With r2SCAN+rVV10, we obtain for a 6-atom Mo cluster on α-cristobalite SiO2(101) with 4.9 F per nm² (lowest flat-lying form) (remark: the flat form isn't level) a shortest Mo-Mo internuclear distance in the cluster of 2.07 Å, a d<sub>min</sub>(O_surf) of 2.13 Å, a sum of the Bader charges of the cluster atoms of 1.27 e, a μ<sub>spin</sub>(cluster), Hirshfeld of 0.0 Bohr magnetons and an adhesion energy from a single-point free-cluster reference at the supported geometry (positive if bound) of 1.63 eV.
Calculations on a 3-atom Mo cluster on θ-TaN(0001), with a full layer of NH in the places of the next N (lowest heaped or upright form) with PBEsol (remark: an idealized termination) yield a shortest Mo-Mo internuclear distance in the cluster of 2.30 Å, a d<sub>min</sub>(N_surf) of 2.00 Å, a sum of the Bader charges of the cluster atoms of 1.47 e, a μ<sub>spin</sub>(cluster), Hirshfeld of 0.7 Bohr magnetons and an adhesion energy from a single-point free-cluster reference at the supported geometry (positive if bound) of 6.53 eV.
With r2SCAN+rVV10, we obtain for Mo_5 supported on non-terminated Si(100) with a p(2×2) buckled-dimer structure (energetically preferred flat adsorption geometry) (remark: an atom lies within the surface; the flat form isn't level) a shortest Mo-Mo internuclear distance in the cluster of 2.26 Å, a d<sub>min</sub>(Si_surf) of 2.34 Å, a sum of the Bader charges of the cluster atoms of 1.35 e, a μ<sub>spin</sub>(cluster), Hirshfeld of 0.6 Bohr magnetons and an adhesion energy from a single-point free-cluster reference at the supported geometry (positive if bound) of 14.97 eV.